When Zr3Mn8Si in P3m1 (no spin) is calculated with rSCAN (remark: doubtful: it includes the strain energy of another functional's geometry), the total energy relative to the ferromagnetically initialized calculation is 62.50 meV per Mn atom. We ran DFT-PBE on FeNiB2 in I-4m2 (-3.6% biaxial strain in the (001) plane) and found that its net spin moment is 0.3 μ_B/atom. We ran DFT (LDA) on rock-salt GaP and found that its density of states within about 0.2 eV of the Fermi energy is 0.518 states/eV per atom, its Fermi velocity averaged over the Fermi surface is 8.856 10⁵ m/s and its E − EWZ is 348.3 meV atom⁻¹. When GeO2 in Pccn is calculated with DFT-r2SCAN, the hole eff. mass (directional harmonic avg.) is 2.801 m_0. We ran DFT-PBE on Ge5SiN8 in R-3m and found that its formation energy from the elements is -0.1 eV/atom. We ran GW (G0W0 from PBE) on Na2AuP in Cmcm (+1% uniaxial strain along [001]) and found that its theoretical band gap is 0.6 eV. When CsCeO2 in P4/mmm (+2% uniaxial strain along [001]) is calculated with PET-OMat-S (machine-learned potential), the strain energy per atom is 1.086 meV atom⁻¹ and the axial stress under uniaxial loading (tensile positive) is 0.627 GPa. We ran DFT-PBEsol on Se in Pmma (+1.5% biaxial strain in the (010) plane) and found that its first-shell Se bond distance (max.) is 3.102 Å and its (010) out-of-plane strain is -0.458 %. When SnSiO4 in Pc is calculated with DFT-PBEsol, the Debye temperature derived from elastic moduli is 325.0 K. When Ru4Ge3Si in R3 is calculated with DFT-PBE, the formation energy from the elements is -0.3 eV/atom. We ran DFT (LDA) on LaZrAl8 in C2/m (remark: doubtful: it includes the strain energy of another functional's geometry) and found that its formation energy from the elements is -0.2 eV/atom. We ran PET-OMat-S (machine-learned potential) on Cu6SeS5 in P3m1 (at 1.5 GPa) and found that its average volume per atom is 17 Å3/atom. When CoVO4 in Cmmm (+0.5% biaxial strain in the (010) plane) is calculated with CHGNet 0.3.0 (machine-learned potential), the average volume per atom is 10 Å3/atom. We ran DFT-PBEsol on NbMoO5 in Amm2 (+2.4% biaxial strain in the (001) plane) (remark: doubtful) and found that its strain energy per atom is 20.61 meV atom⁻¹. When Li2TaNbO6 in R3 (+1.5% biaxial strain in the (0001) plane, other dimensions held) is calculated with HSE06@PBE, the theoretical minimum vertical band gap is 6.009 eV. When tetragonal BaTiO3 (at 8 GPa) is calculated with DFT-PBEsol, the lattice parameter a is 3.917 Å, the cell length c is 3.924 Å, the theoretical density is 6.431 g/cm^3, the average nearest-neighbor distance is 2.097 Å, the smallest first-neighbour distance of barium is 2.755 Å and the first-shell Ba bond distance (max.) is 2.790 Å. Experimentally, BaTiO3 (tetragonal perovskite, P4mm) at ambient pressure has a = 3.992, c = 4.032 Å. Experimentally, BaTiO3 (tetragonal, P4mm) at ambient pressure has a density of 6000 kg/m³. We ran SevenNet-l3i5 (machine-learned potential) on HgZnSe2 in P3m1 (-2% uniaxial strain along [0001]) (remark: without LO-TO splitting) and found that its top zone-centre optical mode is 194 cm⁻¹. When Na14MnNiO9 in P3 is calculated with PBE+U, the net spin moment is 0.3 μ_B/atom. When Hf4ZrTa5Si6 in P3 is calculated with PET-OMAD-S (machine-learned potential), the average volume per atom is 17 Å3/atom. We ran PBE+D3(BJ) on 2H-WSe2 (+2% biaxial strain in the (0001) plane) and found that its theoretical minimum vertical band gap is 1.326 eV. As measured, unstrained WSe2 (2H, P63/mmc) has a smallest direct gap of 1.78 eV (single crystal, 117 K, A exciton series limit, n = 2 to 5, thickness above 200 nm, exciton absorption series). When WRuN2 in P3m1 (at 10 GPa) is calculated with DFT-PBEsol, the average volume per atom is 10 Å3/atom. When SiO2 in Cc (-4.5% uniaxial strain along [100]) is calculated with PBE+D3 (remark: doubtful), the hole eff. mass (directional harmonic avg.) is 3.443 m_0. When AlBCSe in P3m1 (on the lattice of AlBCS) is calculated with rVV10, the density of states within about 0.2 eV of the Fermi energy is 0.253 states/eV per atom and the Fermi velocity averaged over the Fermi surface is 9.428 10⁵ m/s. When MoCoSi4 in R-3m (at 1.5 GPa) is calculated with optB88-vdW, the density of states within about 0.2 eV of the Fermi energy is 0.426 states/eV per atom. We ran PBE+U on DyGd2Au2Ga9 in C2/m and found that its average volume per atom is 20 Å3/atom. When AuSn8Sb in C222 (+1.5% biaxial strain in the (010) plane, other dimensions held) is calculated with vdW-DF-cx, the density of states within about 0.2 eV of the Fermi energy is 0.488 states/eV per atom. We ran TPSS on GeSi7C8 in Pm (remark: doubtful: it includes the strain energy of another functional's geometry) and found that its formation energy from the elements is -0.3 eV/atom. We ran DFT (LDA) on CoAuAg2 in Pmm2 and found that its net spin moment is 0.4 μ_B/atom. We ran PET-OMat-S (machine-learned potential) on Cs2LiAgCl4 in P4mm and found that its average volume per atom is 31 Å3/atom. When NiPSe3 in R3 (+1.5% biaxial strain in the (0001) plane) is calculated with DFT (LDA), the net spin moment is 0.0 μ_B/atom. When VMoC2 in P4/mmm (+2.25% biaxial strain in the (110) plane) is calculated with DFT-PBE, the average volume per atom is 10 Å3/atom. We ran DFT-PBEsol on HgMnSSe in Cm and found that its net spin moment is 0.0 μ_B/atom.